First-principles data

Q: What does r²SCAN give for hexagonal Os2NaK3O9 in P6_3/mmc, hexagonal?
A: The magnetic moment is 0.00 μB per atom.